Computed values

Within DFT (r2SCAN), a vacant Si site with added H near the interface between amorphous SiO2 and the amorphous InGaZnO4 beneath it (1.8 Å deep in a-SiO2, measured from interface 1) (remark: one site in one model; includes a wider rearrangement of the stack; not checked against measurements) is found to have a binding energy relative to interstitial H 4.1 Å into amorphous SiO2, bound positive, Fermi level at the amorphous InGaZnO4 valence band edge of 1.51 eV and an E_b(H) referenced to H interstitial 4.1 Å inside a-SiO2, bound > 0, E_F = midgap of a-InGaZnO4 of 2.24 eV.